Simulation summary

As2In5PSb2 (Cm, No. 8) by MACE-MPA-0 (machine-learned potential) -> volume 31.4 A^3/atom